Computed values

We ran DFT (r2SCAN) on HgHF$_{3}$ [P2$_{1}$/c] and found that its r²SCAN energy gap without spin-orbit interaction is 2.20 eV.

We ran DFT (r2SCAN) on HgAg$_{2}$GeS$_{4}$ [I$\bar{4}$2m] and found that its r²SCAN energy gap without spin-orbit interaction is 0.55 eV.

We ran DFT (r2SCAN) on PdZnSr$_{3}$O$_{6}$ [R$\bar{3}$c] and found that its r²SCAN energy gap without spin-orbit interaction is 2.46 eV.

When Sr$_{3}$TeS$_{2}$ [Immm] is calculated with DFT (r2SCAN), the r²SCAN energy gap without spin-orbit interaction is 2.23 eV.

When Ra$_{2}$GeF$_{8}$ [C2/m] is calculated with DFT (r2SCAN), the r²SCAN energy gap without spin-orbit interaction is 6.64 eV.

When PbBa$_{2}$ [Pnma] is calculated with DFT (r2SCAN), the r²SCAN energy gap without spin-orbit interaction is 0.26 eV.

When vanadium pentafluoride [P2$_{1}$] is calculated with DFT (r2SCAN), the r²SCAN energy gap without spin-orbit interaction is 3.40 eV.

When NaLi4AuO4 [C2/m] is calculated with DFT (r2SCAN), the r²SCAN energy gap without spin-orbit interaction is 2.10 eV.

We ran DFT (r2SCAN) on Ir$_{2}$TiZrSb$_{2}$ [Pm] and found that its r²SCAN energy gap without spin-orbit interaction is 1.21 eV.

When In$_{2}$Sr$_{5}$As$_{6}$ [Pbam] is calculated with DFT (r2SCAN), the r²SCAN energy gap without spin-orbit interaction is 0.45 eV.

We ran DFT (r2SCAN) on CaSr$_{3}$S$_{4}$ [P4/mmm] and found that its r²SCAN energy gap without spin-orbit interaction is 2.86 eV.

We ran DFT (r2SCAN) on La3AlO6 [Cmc21] and found that its r²SCAN energy gap without spin-orbit interaction is 4.72 eV.